ZrTiTe₄ (space group P2/m), -2% [001] uniaxial strain by r²SCAN+D3(BJ) => longest Zr–neighbour distance in the first coordination sphere 2.878 angstrom, mean transverse normal strain 0.440 %
Zr₄CN (space group Cmmm), -1% isotropic strain within the (010) plane by r2SCAN => longest Zr–neighbour distance in the first coordination sphere 2.300 angstrom, perpendicular strain ε⊥ along the (010) normal 0.616 %